Calculated properties

## a-SiO2 with a surface OH coverage of 4.1 per nm², reaction O-H* + Ru(C6H6)(chd) → O-Ru(C6H6)(chd·H)* (Ru(C6H6)(chd) = (benzene)(1,3-cyclohexadiene)ruthenium) at a full inhibitor layer of acetic acid (bound by AcOH + OH* → C2H3O2* + H2O; 3.4 per nm²), less one molecule per cell,, 1.45 nm² supercell, gas pressure 10 Pa
transition-state theory on HSE06-D3(BJ)//r2SCAN+rVV10 results
remark: not checked against measurements; a spectator ligand has slipped on or left its metal; an unconfirmed saddle; one patch of a glass that a learned potential made; the slab has a lower form; with estimated vibrations
Arrhenius activation energy at 250 °C, relative to the adsorbed state: 1.69 eV
log10(k/s⁻¹) from the adsorbed state at 250 °C: -3.8
log10(k_−1/s⁻¹) for the reverse step at 250 °C: 9.0
log10 of the site-normalised forward rate (s⁻¹) at 250 °C, reverse step neglected: -10.9

## bare Ru(0001) surface, reaction Ru(dmbd)(CO)3 → Ru(dmbd)(CO)2* + CO* (Ru(dmbd)(CO)3 = tricarbonyl(2,3-dimethylbutadiene)ruthenium) at a full inhibitor layer of 3-hexyne (bound by hexyne → C6H9* + ½ H2; 3.2 per nm²), 1.57 nm² supercell, gas pressure 10 Pa
transition-state theory on optB88-vdW//r2SCAN+rVV10 results
remark: not checked against measurements; with estimated vibrations
Arrhenius activation energy at 250 °C, relative to the adsorbed state: 1.79 eV
log10(k/s⁻¹) from the adsorbed state at 250 °C: -5.5
log10(k_−1/s⁻¹) for the reverse step at 250 °C: -4.8
decadic logarithm of the reaction probability per incident molecule at 250 °C: -19.6

## clean TiN(100), reaction [C5H7O2]* + Mo(NMe2)4 → NMe2* + [C5H7O2]Mo(NMe2)3* (Mo(NMe2)4 = tetrakis(dimethylamido)molybdenum) at a full inhibitor layer of acetylacetone (enol) (bound by Hacac → C5H7O2* + ½ H2; 3.4 per nm²), less one molecule per cell,, 1.78 nm² supercell, gas pressure 10 Pa
transition-state theory on rev-vdW-DF2//r2SCAN+rVV10 results
remark: not checked against measurements; an unconfirmed saddle; other bonds change too; with estimated vibrations
Arrhenius activation energy at 250 °C, relative to the adsorbed state: 2.54 eV
log10(k/s⁻¹) from the adsorbed state at 250 °C: -16.4
log10(k_−1/s⁻¹) for the reverse step at 250 °C: -2.2
log10 of the site-normalised forward rate (s⁻¹) at 250 °C, reverse step neglected: -27.6

## amorphous Si3N4 surface with 4.3 NH2 nm⁻² and 4.3 NH nm⁻², reaction N-H* + HfCp2Me2 → N-Hf(C5H5)2Me* + CH4 (HfCp2Me2 = bis(cyclopentadienyl)dimethylhafnium), 1.16 nm² supercell, gas pressure 10 Pa
transition-state theory on rev-vdW-DF2//r2SCAN+rVV10 results
remark: this method missed its lab check on sticking probabilities; its edge-sharing tetrahedra may be unusually reactive; one patch of a glass that a learned potential made; the slab has a lower form
Arrhenius activation energy at 250 °C, relative to the adsorbed state: 0.84 eV
log10(k/s⁻¹) from the adsorbed state at 250 °C: 2.7
log10(k_−1/s⁻¹) for the reverse step at 250 °C: -8.6
decadic logarithm of the reaction probability per incident molecule at 250 °C: -9.0

## bare W(110), reaction Ru(PhEt)(Et-chd) → C16H21Ru* + H* (by C-H scission; Ru(PhEt)(Et-chd) = (1-ethyl-1,4-cyclohexadiene)(ethylbenzene)ruthenium), 1.13 nm² cell, gas at 10 Pa
transition-state theory on rev-vdW-DF2//r2SCAN+rVV10 results
remark: this method missed its lab check on sticking probabilities; crowded by its periodic images; the adsorbed molecule has a nearly broken bond
Arrhenius activation energy at 250 °C, relative to the adsorbed state: 0.28 eV
log10(k/s⁻¹) from the adsorbed state at 250 °C: 11.2

## a-HfO2 with a surface OH coverage of 6.7 per nm², reaction OH* + iPrOH → OiPr* + H2O (iPrOH = isopropanol), 1.19 nm² supercell, gas pressure 10 Pa
transition-state theory on ωB97M-V//r2SCAN+rVV10 results
remark: r2SCAN+rVV10 missed its lab check on sticking probabilities; one patch of a glass that a learned potential made
Arrhenius activation energy at 250 °C, relative to the adsorbed state: 0.60 eV
log10(k/s⁻¹) from the adsorbed state at 250 °C: 7.0
log10(k_−1/s⁻¹) for the reverse step at 250 °C: 8.9
decadic logarithm of the reaction probability per incident molecule at 250 °C: -0.5

## a-Al2O3 with a surface OH coverage of 7.2 per nm², reaction O-H* + MoO2Cl2 → O-MoO2Cl* + HCl at a full inhibitor layer of butyltrihydroxysilane (bound by Si(nBu)(OH)3 + OH* → SiC4H11O3* + H2O; 3.6 per nm²), less one molecule per cell,, 1.11 nm² supercell, gas pressure 10 Pa
transition-state theory on optB88-vdW//r2SCAN+rVV10 results
remark: not checked against measurements; an unconfirmed saddle; one patch of a glass that a learned potential made; the slab has a lower form; with estimated vibrations
Arrhenius activation energy at 400 °C, relative to the adsorbed state: 0.27 eV
log10(k/s⁻¹) from the adsorbed state at 400 °C: 11.2
log10(k_−1/s⁻¹) for the reverse step at 400 °C: 11.6
decadic logarithm of the reaction probability per incident molecule at 400 °C: -0.1

## bare Mo(110) surface, reaction pyridine → C5H4N* + H* (by C-H scission), 1.12 nm² supercell, gas pressure 10 Pa
transition-state theory on optB88-vdW//r2SCAN+rVV10 results
remark: r2SCAN+rVV10 missed its lab check on sticking probabilities
Arrhenius activation energy at 250 °C, relative to the adsorbed state: 0.66 eV
log10(k/s⁻¹) from the adsorbed state at 250 °C: 7.0
log10(k_−1/s⁻¹) for the reverse step at 250 °C: 5.2
decadic logarithm of the reaction probability per incident molecule at 250 °C: 0.0

## bare Cu(111), reaction HfCp(NMe2)3 → C11H22HfN3* + H* (by C-H scission; HfCp(NMe2)3 = (cyclopentadienyl)tris(dimethylamido)hafnium) at a full inhibitor layer of butyl(dimethylamino)dimethylsilane (bound by SiMe2(nBu)(NMe2) → SiC8H20N* + ½ H2; 1.3 per nm²), less one molecule per cell,, 1.48 nm² cell, gas at 10 Pa
transition-state theory on rev-vdW-DF2//r2SCAN+rVV10 results
remark: not checked against measurements; with estimated vibrations
Arrhenius activation energy at 250 °C, relative to the adsorbed state: 0.55 eV
log10(k/s⁻¹) from the adsorbed state at 250 °C: 7.4
log10(k_−1/s⁻¹) for the reverse step at 250 °C: 11.4
decadic logarithm of the reaction probability per incident molecule at 250 °C: -2.5

## H/Si(110) (1 H on each first-layer Si), reaction Si-H* + SiMe3(NMe2) → Si-SiMe3* + HNMe2 (SiMe3(NMe2) = (dimethylamino)trimethylsilane), 1.25 nm² supercell, gas pressure 10 Pa
transition-state theory on r2SCAN+rVV10 results
remark: this method missed its lab check on sticking probabilities; a higher saddle may lie on the way; the saddle covers only part of the step
Arrhenius activation energy at 250 °C, relative to the adsorbed state: 1.79 eV
log10(A / s⁻¹) for the reaction from the adsorbed state at 250 °C: 10.1
log10(k/s⁻¹) from the adsorbed state at 250 °C: -7.1
log10(k_−1/s⁻¹) for the reverse step at 250 °C: -1.7
decadic logarithm of the reaction probability per incident molecule at 250 °C: -20.9